{"formula": "h-BN", "sg": "P63/mmc, hexagonal", "case": "Mg–H defect pair (Mg_B–H_i), at the measured lattice, charge +1, spin 1/2, about C1 symmetry, nucleus: Mg with 4 N at 1.96 to 2.12 Å and 1 H at 2.12 Å, part of the defect, 2.0 Å from the atom with the most spin", "xc": "PBEsol on HSE06 geometries", "remark": "the isotropic part lacks core polarization", "²⁵Mg isotropic hyperfine coupling constant [MHz]": 5.59, "²⁵Mg axial hyperfine parameter b (A∥ = a + 2b) [MHz]": -0.51}
{"formula": "zinc-blende ZnS(110), with one H2S for each top Zn, a third of them split into SH and H", "case": "band of the Mo-O stretch of O bonded to Mo (the higher in wavenumber of 2 such; one mode per cell) at the reacting site after the step S-H* + MoO2Cl2 → S-MoO2Cl* + HCl, 1.2 nm² cell", "xc": "GGA-PBEsol", "remark": "not checked against measurements; the product may have lower forms; rough, from few k-points", "IR band intensity per simulation cell (sum over both field directions parallel to the surface) [km/mol]": 54}
{"formula": "wurtzite ZnO", "sg": "P63mc, hexagonal", "case": "In–vacancy defect pair (In_Zn–V_O), total magnetic moment 0 μB for q = +3 and 1 μB for q = +2, metastable configuration at q = +3", "xc": "DD-r2SCAN", "remark": "one charge is never the lowest (negative U); the pair isn't bound at some charges", "(3+/2+) thermodynamic transition level above the valence band edge [eV]": 0.89, "(3+/2+) thermodynamic transition level below the conduction band edge [eV]": 2.46}
{"formula": "α-Al2O3", "sg": "R-3c", "case": "Ca on Al's site next to interstitial Cu, charge +1, spin 1/2, about C1 symmetry, nucleus: Ca with 6 O at 2.06 to 2.31 Å, part of the defect, 3.86 Å from the atom with the most spin", "xc": "r2SCAN on HSE06 geometries", "remark": "the isotropic part lacks core polarization", "isotropic ⁴³Ca hyperfine coupling a [MHz]": -0.97, "anisotropic ⁴³Ca hyperfine constant b (A∥ = a + 2b) [MHz]": -0.45}
{"formula": "TiC", "sg": "Fm-3m, cubic", "case": "Hf diffusion by exchange with a vacancy, Ti-site substitutional–vacancy pair, vacancy also on the Ti site", "xc": "optB86b-vdW on r2SCAN geometries", "remark": "not checked against measurements; a lower path may be missing; activation energies built on it missed their lab check", "3D migration barrier [eV]": 5.86, "highest transition-state energy among the impurity hops, referenced to the ground-state impurity–vacancy complex [eV]": 5.86}
{"formula": "pristine (101) face of TiO2 in the anatase structure", "case": "ordered monolayer of the thiol C7H8S (R-SH → RS* + H*, R = benzyl, H* on a surface anion)", "xc": "optB88-vdW on rev-vdW-DF2 geometries", "remark": "not checked against measurements; a small difference, which magnifies errors; at one density or more, protons moved, so the layer isn't quite the equation's product", "ΔE_rxn per additional molecule for a coverage change from 2.58 to 3.45 nm⁻² (exothermic if negative) [eV]": -1.3, "ΔE_rxn per additional molecule for a coverage change from 3.45 to 5.17 nm⁻² (exothermic if negative) [eV]": -0.7}
{"formula": "metathesis reaction PtF6 + SiH2Cl2 → PtClF5 + SiH2ClF in the gas phase", "xc": "ωB97M-V//ωB97X-D3(BJ)", "remark": "not checked against measurements; a lower saddle may exist; strong spin-orbit coupling is left out", "H(TS) − H(separated reactants) at 298 K for triplet step 1 of 2 [kJ mol⁻¹]": -82.6}
{"formula": "4H-SiC", "sg": "P63mc", "case": "Al on Si's site next to Be on Si's site, 4H polytype, charge 0, spin 1/2, on the hexagonal site of Si and the quasi-cubic site of Si, about Cs symmetry, nucleus: Al with 4 C at 1.95 to 2.08 Å, part of the defect, 4.46 Å from the atom with the most spin", "xc": "r2SCAN on HSE06 geometries", "remark": "the ground state is unsure; may be spin-contaminated; the isotropic part lacks core polarization", "a_iso(²⁷Al) [MHz]": 2.92, "²⁷Al anisotropic hyperfine constant b (A∥ = a + 2b) [MHz]": -0.23}
{"formula": "wurtzite GaN with Be on 25% of the cation sites and Hf on 25% of the cation sites", "case": "stress-free, one quasi-random Ga24Be12Hf12N48 cell, uniform polarization reversal through the layered hexagonal structure", "xc": "GGA-PBEsol", "remark": "the same calculation in r2SCAN+rVV10 missed its lab check; real films switch at far lower fields", "intrinsic coercive field for forward switching, from the steepest slope of the energy path [MV/cm]": 22.4, "intrinsic switching field from the maximum slope of the energy path, backward [MV/cm]": 19.0}
{"formula": "decomposition of surface-bound BH2Cl to surface-bound BH2 and chlorine adatom on Rh(100)", "xc": "RPBE//rev-vdW-DF2", "remark": "not checked against measurements", "reaction energy for separately adsorbed reactants and products [eV]": -1.02}
{"formula": "Co", "sg": "Fm-3m, cubic", "case": "open [11-2] step on the (111) surface, obtained from the unreconstructed stepped (243) surface with single-layer steps and 7.3 Å terraces", "xc": "RPBE on rescaled PBEsol geometries", "remark": "the same calculation in r2SCAN+rVV10 missed its lab check", "step energy per repeat unit along the edge [meV]": 764, "formation energy per unit length of step edge [meV/Å]": 175.5}
{"formula": "gaseous Cr(CO)4(N2)", "case": "name: tetracarbonyl(dinitrogen)chromium", "xc": "ωB97M-V without VV10//ωB97X-D3(BJ)", "dipole moment μ [D]": 3.18}
{"formula": "α-quartz SiO2(0001) with a geminal silanol density of 9.7 nm⁻²", "case": "band of the torsion of OH bonded to Si (one mode per cell) at the reacting site after the step O-H* + SiMe3(NMe2) → O-SiMe3* + HNMe2, supercell cross-section 1.4 nm²", "xc": "GGA-PBEsol", "remark": "not checked against measurements; the product may have lower forms; less sure, as it couples to atoms that were held", "absolute IR intensity A per cell (E-field perpendicular to the surface) [km/mol]": 6.1}
{"formula": "α-As2Te3", "sg": "C2/m", "case": "Pd on As's site, on the 4i site with 6 Te neighbours at a mean 2.87 Å", "xc": "G₀W₀@r2SCAN + r2SCAN+rVV10 relaxation energies", "remark": "spin-orbit coupling matters here, and is left out; less sure for a partly filled d or f shell; not converged with the cell's size; not checked against measurements", "(1+/0) thermodynamic transition level above the valence band edge [eV]": 0.48}
{"formula": "amorphous In-Ga-Zn-O (In:Ga:Zn = 3:2:1)", "case": "O atom (bonded to 1 In, 1 Ga and 2 Zn; 3.24 Å from the defect) at interstitial H (charge -1; as H on metal; nearest metals In at 1.8 Å, In at 1.9 Å, Zn at 3.0 Å, In at 3.2 Å and Ga at 3.2 Å)", "xc": "LAK on r2SCAN geometries", "remark": "such values missed their lab check; a learned potential made the glass; usually not the lowest form at this charge; includes a lasting rearrangement of the glass", "¹⁷O quadrupolar coupling constant C_Q [MHz]": 2.22}
{"formula": "cubic SrTiO3 (Pm-3m) with La/(La+Sr) = 6.25% (1.0×10²¹ cm⁻³)", "case": "periodic charge-neutral doping, pristine r2SCAN lattice constants, SOC not included", "xc": "LAK on r2SCAN geometries", "remark": "the same calculation in HSE06 missed its lab check; forms that distort the whole host were lower", "Fermi level relative to the valence band maximum [eV]": 2.758, "optical effective mass of the conduction electrons [m_0]": 0.782, "unscreened Drude plasma energy [eV]": 1.36}
{"formula": "monoclinic HfO2", "sg": "P21/c", "case": "C on O's site next to Lu on Hf's site, charge +3, on the O site with 3 Hf at 2.04 to 2.14 Å, atom: C with 2 O at 1.32 to 1.33 Å and 2 Hf at 2.39 to 2.65 Å, part of the defect", "xc": "r²SCAN", "ground-state Bader charge of C [e]": 1.16}
{"formula": "one H atom on free-standing monolayer h-BN with a four-atom hole (one N and its three neighbours) whose 6 rim atoms each carry one H", "xc": "r2SCAN+rVV10", "remark": "not checked against measurements; roughly relaxed, and needn't be a minimum or a saddle", "energy relative to the isolated atom, pinned at the widest channel's narrowest point [eV]": 0.01}
{"formula": "Au(001)/P4mm-PbZr0.5Ti0.5O3(001)/Au(001) junction in short circuit", "case": "16 cation planes thick, ending in (Zr,Ti)O2 below and PbO above, ordered alloy, fcc Au strained to fit the film, abrupt single-domain model", "xc": "TASK on r2SCAN+rVV10 geometries", "remark": "not checked against measurements; sensitive to the k-mesh", "difference in average electron barrier height of the two interfaces (polarization up minus down) [eV]": -0.14}
{"formula": "amorphous In-Ga-Zn-O (In:Ga:Zn = 5:1:3)", "case": "In atom (bonded to 5 O; to 6 O without the defect; 2.45 Å from the defect) at interstitial H (charge +1; as a hydroxyl; nearest metals In at 2.5 Å, Ga at 2.5 Å, Zn at 2.9 Å, In at 2.9 Å and In at 3.1 Å)", "xc": "r²SCAN", "remark": "such values missed their lab check, which had only other elements; a learned potential made the glass; includes a lasting rearrangement of the glass", "¹¹⁵In C_Q [MHz]": 263, "η (EFG)": 0.63}
{"formula": "reactant complex of the gas-phase ligand exchange Ir(cod)Cp + AlCl3 → Ir(cod)Cl + AlCpCl2", "case": "singlet; cod: 1,5-cyclooctadiene", "xc": "PBE0-D3(BJ)//ωB97X-D3(BJ)", "remark": "not checked against measurements", "enthalpy change from the free reactants at 298 K [kJ mol⁻¹]": -74.9}
{"formula": "a single Fe adatom on W(211)", "xc": "transition-state theory on PBEsol", "remark": "the same calculation in r2SCAN+rVV10 missed its lab check on barriers; the prefactor is assumed, and may be tenfold off", "site-exchange rate per path with a top-layer atom, 25 °C [s⁻¹]": 5.7e-20, "site-exchange rate per path with a top-layer atom, 100 °C [s⁻¹]": 1.4e-13, "site-exchange rate per path with a top-layer atom, 250 °C [s⁻¹]": 2.5e-06, "site-exchange rate per path with a top-layer atom, 400 °C [s⁻¹]": 0.027}
{"formula": "an O vacancy in amorphous Ga-Zn oxide (Ga:Zn = 1:1)", "case": "162-atom sample no. 4", "xc": "r²SCAN", "remark": "a learned potential made the glass; not checked against measurements; the RPA puts such levels lower in energy; corrected for the glass's own relaxation", "CTL (+2/0) depth from the CBM, most stable site at each charge [eV]": -0.08}
{"formula": "a-InZnO (In:Zn = 1:2)", "case": "Zn atom (neighbours O at 1.90, 1.91 and 1.94 Å; nearest metal In at 2.97 Å; 1.89 Å from the defect) at an O vacancy with one H 2.0 Å away (charge 0; as H on metal; the missing O was bonded to 2 In and 2 Zn; the metals nearest to the vacant site are Zn at 1.9 Å, In at 2.0 Å, In at 2.2 Å, Zn at 3.0 Å and Zn at 3.3 Å)", "xc": "LAK on r2SCAN geometries", "remark": "not checked against measurements; a learned potential made the glass; it may ionize in a larger cell; the isotropic part lacks core polarization; this form is never the stable one in HSE06", "A_iso(⁶⁷Zn) [MHz]": 56.0, "principal ⁶⁷Zn hyperfine coupling constant of smallest magnitude [MHz]": 48.3, "principal value of A(⁶⁷Zn) with the second-largest magnitude [MHz]": 50.6, "principal ⁶⁷Zn HFCC (largest in magnitude) [MHz]": 69.1}
{"formula": "bare GaN(10-10)", "case": "reaction Si2Cl6 → SiCl3* + SiCl3* (dissociative adsorption; SiCl3 = trichlorosilyl), slab area 0.99 nm² per cell", "xc": "HSE06-D3(BJ)//r2SCAN+rVV10", "calculated energy gap of the unreacted thin slab including surface states [eV]": 2.82, "highest occupied level of the slab relative to the vacuum level before the reaction [eV]": -6.30, "vacuum-referenced LUMO level of the slab prior to the reaction [eV]": -3.49, "calculated E_gap (thin slab, incl. surface states, after reaction, any gas product removed) [eV]": 2.86, "energy of the slab's highest occupied state with respect to vacuum after reaction and desorption of any gaseous byproduct [eV]": -6.48, "lowest unoccupied energy level of the product slab with respect to vacuum, without any gaseous by-product [eV]": -3.62}
{"formula": "the first transition state in the aqueous cleavage of the Si-O bond of Si(OSiH3)(OH)2-OSiH3 (a cluster model of SiO2) by H3PO4", "case": "4 further explicit waters, etchant at 1 mol/L, associative path; at this point: Si-O forms", "xc": "ωB97M-V/SMD//B3LYP-D4", "WBI(Si–O_leaving)": 0.67, "partial charge on the central Si from IAO population analysis [e]": 1.88, "IAO charge on the leaving O [e]": -1.00, "Si-O Wiberg bond order (forming bond)": 0.26}
{"formula": "bare Ir(111)", "case": "ordered monolayer of the phosphonic acid C18H39O3P (R-PO(OH)2 → RPO3* + H2, R = octadecyl), 4.49 molecules per nm², 2 per cell", "xc": "BEEF-vdW on rev-vdW-DF2 geometries", "remark": "not checked against measurements; a thicker slab probably binds a little more strongly", "reaction energy per molecule relative to the uncoated surface and gas-phase molecules (negative = favorable) [eV]": -1.39}
{"formula": "NH2O⁻-induced Si–Si bond breaking in water at a Si(OH)-Si vertex of the H-passivated Si10 cage mimicking Si(111)", "case": "3 additional explicit H₂O, etchant at 1 mol L⁻¹, associative reaction path", "xc": "r2SCAN-D4/SMD//B3LYP-D4", "remark": "this method missed its lab check", "activation free energy at 25 °C (largest rise from the reactants or any earlier minimum) [kJ mol⁻¹]": 48.8, "log10(k_Eyring/s⁻¹) per bond at 25 °C with 1 mol/L etchant": 4.2}
{"formula": "SiHCl3 adsorbed on Si-terminated tetragonal MoSi2(112) precovered with 8.1 Cl per nm²", "case": "1.24 nm² cell", "xc": "optB88-vdW//rev-vdW-DF2", "remark": "the same calculation in rev-vdW-DF2 missed its lab check on clean surfaces; the surface itself rearranges; the layer has a lower arrangement that the search missed; may include a further rebuilding of the surface", "adsorption energy E_ads (negative = bound) [eV]": -0.55, "weakening of adsorption relative to the clean surface (positive if weaker) [eV]": -0.04}
{"formula": "TaC", "sg": "Fm-3m, cubic", "case": "unsupported Ø 1.01 nm nanowire with [100] axial orientation, made, longitudinal transport at 300 K, one 32-atom Ta16C16 unit per period", "xc": "PBEsol + non-self-consistent spin-orbit coupling on rescaled r2SCAN geometries", "remark": "not checked against measurements", "ballistic quantum conductance at ΔEF = -0.2 eV [G₀]": 7.66, "ballistic quantum conductance at ΔEF = -0.1 eV [G₀]": 8.33, "ballistic quantum conductance at ΔEF = +0.1 eV [G₀]": 9.99, "ballistic quantum conductance at ΔEF = +0.2 eV [G₀]": 9.74}
{"formula": "Si2N2O", "sg": "Cmc21", "case": "Sc on Si's site, net spin 2 μB at charge +1 and 1 μB at charge 0", "xc": "HISS", "remark": "this method missed its lab check", "(1+/0) thermodynamic transition level above the valence band edge [eV]": 0.50, "donor ionization energy (1+/0) [eV]": 6.93}
{"formula": "first transition state in the aqueous oxidation of the Si-Si bond of SiF3-Si(SiH3)(GeH3)2 (a cluster model of SiGe) by H2O2", "case": "3 further explicit waters, etchant at 1 mol/L, multistep oxidation; at this point: Si-O forms and H transfer", "xc": "B3LYP-D4/C-PCM", "interatomic distance r(Si-Si) for the bond to the departing group [Å]": 2.340, "imaginary frequency (absolute value) [cm-1]": 425, "bond-forming Si–O distance [Å]": 1.963, "angle of the bond being formed to the leaving-group bond [degrees]": 91}